HfZrO4 in Pc, Ga on Hf's site next to interstitial H, polar orthorhombic phase, Hf and Zr in alternate (001) planes, charge -1, spin 1/2, about C1 symmetry, nucleus: H with 1 O at 1.02 Å, 1 Ga at 1.90 Å and 1 Hf at 2.56 Å, part of the defect, 1.9 Å from the atom with the most spin | HSE06 (remark: this charge is never the stable one) | isotropic hyperfine constant a of the ¹H nucleus: 42.5 MHz | axial component b of the ¹H hyperfine tensor (with A∥ = a + 2b): 30.7 MHz | spin-up minus spin-down electron count in the atom's Voronoi cell: 0.235 electrons | integrated s spin density inside the atomic PAW sphere: 0.013 electrons | PAW-sphere p spin population of the atom: 0.020 electrons
Br-adsorbed Pd(111) (θ = 5.1 Br/nm², initially adsorbate-free surface), 0.79 nm² slab cell | r2SCAN+rVV10 (remark: from a provisional projection; its electronic state is in doubt; r2SCAN+rVV10's magnetism here may be an artefact) | average Br-Pd ICOHP for added Br at an fcc hollow site bonded to 3 Pd: -1.53 eV | mean bromine–palladium bond order from ICOBI for added bromine bound to 3 palladium atoms in a face-centered cubic hollow site: 0.25
amorphous InGaZnO4 (cooled at 3 K/ps), O atom (bonded to 2 In and 1 Ga; to 3 In and 1 Ga without the defect; 3.73 Å from the defect) at interstitial H (charge -1; as a hydroxyl; nearest metals Zn at 2.5 Å, In at 2.5 Å, Zn at 2.5 Å, In at 2.6 Å and Zn at 2.6 Å) | LAK on r2SCAN geometries (remark: such values missed their lab check; a learned potential made the glass; it may ionize in a larger cell; metals trap two of the electrons, and in HSE06 such forms are almost never as stable as charge +1; includes a lasting rearrangement of the glass) | ¹⁷O quadrupole coupling C_Q (eQV_zz/h): 3.68 MHz
amorphous In-Ga-Zn-O (In:Ga:Zn = 1:1:4), In atom (neighbours O at 2.07, 2.13, 2.15, 2.16 and 2.36 Å; nearest metal Zn at 3.03 Å; 4.94 Å from the defect) at an O vacancy (charge +1; the missing O was bonded to 4 Zn; nearest metals Zn at 1.8 Å, Zn at 2.1 Å, Zn at 3.1 Å, Zn at 3.2 Å and In at 3.4 Å) | r2SCAN (remark: not checked against measurements; a learned potential made the glass; it may ionize in a larger cell; this method's Ga and In couplings were 30 to 70% too small in two measured radicals; the isotropic part lacks core polarization; this form is never the stable one in HSE06) | isotropic ¹¹⁵In HFCC: 121 MHz | smallest-magnitude principal value of the ¹¹⁵In hyperfine tensor: 119 MHz | ¹¹⁵In A-tensor principal value (middle by absolute value): 120 MHz | principal hyperfine parameter Aii of ¹¹⁵In (largest in magnitude): 124 MHz
Al(CH3)-precovered (5.7 nm⁻²), Al-terminated Al3Ti(110) with adsorbed Ti(CH3)Cl, slab cell with a surface area of 1.4 nm² | rev-vdW-DF2 (remark: the layer has a lower arrangement that the search missed; the search may have missed a lower arrangement of the layer) | nearest surface Al distance from adsorbate Ti: 2.67 Å | nearest surface Al distance from adsorbate C: 2.17 Å | nearest surface Al distance from adsorbate Cl: 2.39 Å | intra-adsorbate Ti–C bond length: 2.25 Å | longest intra-adsorbate C-H bond length: 1.12 Å | intra-adsorbate Ti–Cl bond length: 2.53 Å
aluminum silicate model compound SiF3-OAl(OH)2(H2O) undergoing Si–O cleavage by HF combined with H3O⁺ in aqueous medium, 3 additional explicit water molecules, 1 M preassociated etchant, associative pathway | LC-ωPBE-D3(BJ)/SMD//B3LYP-D4 (remark: this method missed its lab check; the change with temperature is unreliable; the metal has fewer neighbors than in many solids, so may react far more easily than its film; the metal may hold too few waters; forms with a further bridge, which can be much lower, were left out) | log₁₀(k_TST/s⁻¹) per bond (80 °C, [preassociated etchant] = 1 M): 5.4
interstitial H in amorphous In-W-Zn oxide (In:W:Zn = 3:1:2), 155-atom sample no. 2 | r2SCAN + transition-state theory (remark: a learned potential made the glass; the activation energy is too high, to judge by measurements on In-Ga-Zn oxides) | Arrhenius Ea of defect diffusivity D, charge +1, 100–400 °C: 0.99 eV | log10 D0 (cm²/s), q = +1, 100–400 °C: -2.6
cubic zinc sulfide, antisite S on the Zn sublattice (S(Zn)), charge 0, C3v symmetry, atom: the defect's S, with 3 S as neighbours | r2SCAN (remark: the structure may be metastable in r2SCAN; the structure changed as it relaxed; may depend on the cell's size and k-points) | Einstein wavenumber ν̃_E in the stiffest direction with the remaining atoms held fixed: 253 cm-1 | ν̃_E (intermediate-stiffness axis, all other atoms fixed): 188 cm-1 | Einstein wavenumber along the softest principal axis (all other atoms fixed): 187 cm-1
interstitial O near the interface of Hf0.5Zr0.5O2/SiO2 on Si(001), 0.9 Å into the amorphous SiO2 from interface 1, the upper (001) face of Si against SiO2, bonded to 2 Si at charge +1, bonded to 2 Si at charge -2 | HSE06 (remark: one site in one model; its rebonding leaves an atom further out short of a bond; the defect moves or rebonds away from this site; this method missed its lab check) | isotropic part of the 29Si hyperfine tensor at the atom with the largest spin, charge state +1: -150.1 MHz
monoclinic HfO2 in P21/c, Nb on Hf's site next to interstitial F, charge 0, atom: O with 1 Nb at 1.95 Å and 2 Hf at 2.11 to 2.15 Å, 1.9 Å from the defect | r2SCAN ΔSCF (remark: such values missed their lab check) | O 1s XPS chemical shift vs. the equivalent site in the defect-free crystal: 0.33 eV | ΔEB(O 1s) relative to the perfect-crystal O site average: 0.09 eV | initial-state component of the oxygen 1s XPS chemical shift, referenced to the same crystallographic site in the defect-free host: 0.55 eV | final-state term of the O 1s CLS (referenced to the equivalent site in the defect-free bulk): -0.22 eV
monoclinic gallium oxide, Zn–In defect pair (Zn(Ga)–In(Ga)), charge state -1, at the Ga site coordinated by 6 O at 1.94–2.07 Å | r2SCAN (remark: such values missed their lab check) | defect-induced change in the 1s binding energy of one oxygen atom 3.2 Å from the center of the defect (initial-state model, relative to the perfect crystal): -0.79 eV | defect-induced change in the 1s binding energy of one oxygen atom 3.3 Å from the center of the defect (initial-state model, relative to the perfect crystal): -0.82 eV | initial-state O 1s core-level shift (CLS) in binding energy vs. pristine bulk, mean over 2 atoms 3.4 Å from the defect centre: -0.44 eV
fluorinated α-Al2O3(0001), with 10.2 F per nm², ligand transfer F* + Al(CH3)3 → CH3* + AlF(CH3)2, which hands CH3 to a top Al atom (originally bonded to 2 O and 2 F; already with 1 CH3 in place of as many F), 1.37 nm² cell | rev-vdW-DF2//r2SCAN+rVV10 (remark: r2SCAN+rVV10 missed its lab check on barriers; a higher saddle may lie on the way; a lower path may exist; the saddle may be that of another motion; the starting surface has a lower form) | ΔE‡ relative to the adsorbed state: 0.87 eV | ETS relative to the separated reactants: -0.27 eV
Si0.5Ge0.5(100)(2×1) with two H per dimer (one on each atom), etch step (*Ge)2(*SiH)Ge• + HBr(g) → (*Ge)2(*SiH)GeBr + H(g) (the dangling bond taking Br from HBr), A_cell = 1.22 nm² | HSE06-D3(BJ)//r2SCAN+rVV10 with a CCSD(T) cluster correction (remark: not checked against measurements; one random arrangement of the alloy) | reactant adsorption energy (negative if bound): -0.17 eV | energy of the separated products relative to the separated reactants: 0.59 eV | ΔE (separated reactants → adsorbed products): 0.58 eV | desorption energy E_des of the volatile product: 0.01 eV
clean (101)-oriented anatase-type TiO2 surface, O atom (bonded to H and C; donating an H bond to O) of intact adsorbed hexafluoroacetylacetone (enol), at a coverage of 0.86/nm² | r2SCAN ΔSCF on r2SCAN+rVV10 geometries (remark: its lab check passed, but had no case like this; at best metastable, as a reacted form is lower) | BE(O 1s) relative to E_vac of the surface prior to adsorption (single-line experimental calibration): 538.31 eV | O 1s CLS relative to the substrate component: 2.72 eV | initial-state term of ΔEB(O 1s) relative to the substrate line: 0.52 eV | O 1s final-state shift vs. the substrate line: 2.20 eV
3C-silicon carbide, B–Al defect pair (B(C)–Al(Si)), 3C polytype, charge -1, spin 1/2, about C3v symmetry, nucleus: B with 3 Si at 1.91 Å and 1 Al at 2.13 Å, part of the defect and with the most spin | DD-PBE0 on HSE06 geometries | isotropic component of the boron-11 hyperfine interaction: 18.3 MHz | dipolar hyperfine coupling T of ¹¹B (A∥ = a_iso + 2T): 30.6 MHz | CQ(¹¹B): 2.29 MHz | spin-up minus spin-down electron count in the atom's Voronoi cell: 0.461 electrons
cleavage of BH3* into BH2* and H* on the (111) face of iridium predosed with 2.5 Me-amd per square nanometre, 1.61 nm² cell, Me-amd: N,N'-dimethylacetamidinate | optB88-vdW//rev-vdW-DF2 (remark: not checked against measurements) | ΔE_rxn (species adsorbed separately): 0.05 eV
Si vacancy near the interface of a HfO2/SiO2 stack on Si(110), at a depth of 2.8 Å in the Si from interface 1, between its upper (110) surface and SiO2, site bound to 4 Si | HISS (remark: one site in one model; the same calculation in HSE06 missed its lab check) | effective U for charge state -1: -0.16 eV
diffusion of S along the fcc Rh Σ5 (310)[001] symmetric tilt GB | RPBE (remark: the same calculation in r2SCAN missed its lab check) | energy penalty for substitutional occupancy by S relative to its most stable state there: 0.40 eV | energy of the S–vacancy pair on the Rh lattice sites above the S ground-state configuration there: 0.92 eV | energy penalty for S as an interstitial or interstitialcy relative to its most stable state there: 0.00 eV
gallium nitride, vacancy–Ca defect pair (V(Ga)–Ca(Ga)), net magnetization 1 μB (q = -1), 2 μB (q = -2), metastable geometry for q = -1 | r2SCAN (remark: may be a broken-symmetry spin state; one charge is never the lowest (negative U); the pair isn't bound at some charges) | mass-weighted displacement ΔQ between charge states -1 and -2: 2.15 amu^½ Å | peak atomic displacement for the -1/-2 charge-state pair: 0.27 Å
interstitial Cl in a stack of amorphous HfO2 and amorphous SiO2 between TiN(001) electrodes with 1.7 more O per nm², 2.3 Å from the electrode's outer plane at interface 1 (with the amorphous HfO2), 8.6×10¹³ per cm² | LAK (remark: one site in one model; the defect moves or rebonds away from this site; includes a wider rearrangement of the stack; not checked against measurements) | formation energy at the metal gate Fermi level, chemical potential from Cl2 molecules: -2.29 eV
otherwise H-covered Si(110), band of the bend of SiH bonded to three Si (6 modes per cell) beside the reacting site before the step SiHCl3(g) → SiCl3* + H* (at two bonded surface atoms (bare Si and bare Si)), 1.3 nm² cell | r2SCAN+rVV10 | harmonic wave number of the lowest-energy mode in the band: 615 cm-1 | highest harmonic normal-mode frequency within the band: 642 cm-1
α-cristobalite SiO2(101) with 4.9 single silanols per nm², loss peak (mostly the O-H stretch of weakly hydrogen-bonded OH bonded to Si; the lower in wavenumber of 2 such) in the infrared difference spectrum (after less before, reacting groups only, field normal to the surface, 20 cm-1 line width) of the step O-H* + BCl3 → O-BCl2* + HCl, 1.6 nm² cell | r2SCAN+rVV10 (remark: not checked against measurements; the product may have lower forms) | IR band strength lost per cell, taken as that of one line with the same peak amplitude: 1.0 km/mol
wurtzite AlN in P63mc, Hf on Al's site next to Hf on Al's site, charge -1, spin 1/2, about Cs symmetry, nucleus: Al with 4 N at 1.86 to 1.90 Å, 3.14 Å from the atom with the most spin, mean of 2 alike | PBEsol on HSE06 geometries | e²qQ/h of ²⁷Al: 1.16 MHz | spin-up minus spin-down electron count in the atom's Voronoi cell: 0.004 electrons
SiO2 on Si0.75Ge0.25(001) pseudomorphic to Si, Si dangling bond (backed by two Si and one Ge, a model of the Pb1 centre) with added O near the interface, located in Si0.75Ge0.25, interface 1 at a distance of 1.0 Å | HISS (remark: one site in one model; the site was built around H, so may be tight; a lower structure may be missing; the passivant also bonds to other atoms; not checked against measurements) | binding energy of O relative to a free O atom (positive if bound), charge state -1 before and after binding: 7.14 eV | energy cost of removing the bound O as a free atom with EF at the conduction band edge of Si0.75Ge0.25: 7.14 eV